| Formula | Symmetry | Case | Method | Remark | Electron affinity [eV] | measured |
|---|---|---|---|---|---|---|
| tetragonal GaAl2N3 | I-4m2 | (100) surface plane, 9.4 Å film | TM | - | 3.35 | - |
| rhombohedral Ga2Al2NP3 | R3m | (11-20) surface plane, 5.5 Å film | mBEEF | - | 4.65 | - |
| rhombohedral Ge5Si4C | R3m | (11-20) surface plane, 3.8 Å film | r²SCAN | - | 4.57 | - |
| anti-B-sesquioxide-type Mg3N2 | C2/m | (001) surface, 10.6 Å film | TASK | - | 2.59 | - |
| ScSbSe2Te | - | neutral Te vacancy (next to 3 Sb) in a sheet, 30-atom cell | r2SCAN+rVV10 | doubtful | 4.58 | - |
| tetragonal SrGaN | P4/nmm | (100) surface plane, 3.8 Å film | HSE | doubtful: this k-mesh is coarse for a metal | 1.40 | - |
| monoclinic Bi3InSe6 | P21/m | (010) surface plane, 4.1 Å film | N12 | - | 4.08 | - |
| ScAl5N6 | P31m | (10-10) surface, 14.3 Å film | optB86b-vdW | - | 3.02 | - |
| BeCdSSe | P3m1 | (11-20) surface, 9.5 Å film | HISS | - | 3.13 | - |
| BiSF | - | 2D sheet | MS0 | doubtful | 4.98 | - |
| ceria (CeO2) | - | (111) surface plane, 15.6 Å film | HSE | - | 3.68 | CeO2 (Fm-3m): electron affinity = 4 eV (from conduction band minimum versus vacuum) |
| SrAu2SnS4 | I222 | (100) surface, 12.9 Å film | PBEsol+D3(BJ) | - | 3.88 | - |
| MgC2 | - | (110) film, about 14 Å thick, with Ge for the outermost C | WC | - | 3.87 | - |
| HgZn4S3Te2 | Cm | (010) surface, 6.1 Å film | HISS | - | 3.43 | - |
| rhombohedral Mg2STe | R3m | (11-20) surface plane, 10.6 Å film | mTASK | - | 1.61 | - |
| trigonal ScAgSe2 | P-3m1 | (10-10) surface plane, 6.7 Å film | GGA-PBEsol | - | 4.25 | - |
| orthorhombic GaAl2As3 | Pmn21 | (100) surface plane, 4.0 Å film | optB86b-vdW | - | 3.79 | - |
| rhombohedral Pb3SnS3Se | R3m | (11-20) surface plane, 8.4 Å film | LDA | - | 3.70 | - |
| rhombohedral Hg4ZnSe2Te3 | R3m | (11-20) surface plane, 6.6 Å film | LDA | - | 4.34 | - |
| tetragonal CsAuC2 | P4/mmm | (110) surface plane, 10.0 Å film | r²SCAN | - | 2.57 | - |
| hexagonal YAlCO | P63mc | (11-20) surface plane, 3.4 Å film | GGA-PBEsol | - | 2.09 | - |
| rhombohedral RbLi2InCl6 | R-3 | (11-20) surface plane, 9.6 Å film | vdW-DF-C09 | - | 3.96 | - |
| phosphorus | - | 2D sheet | GGA-PBEsol | - | 4.25 | - |
| wolframite-type iron(II) molybdate | - | (001) surface plane, 9.8 Å film | HSE | doubtful: the cells may be in different spin or electronic states, so their differences needn't come from the stated change | 5.65 | - |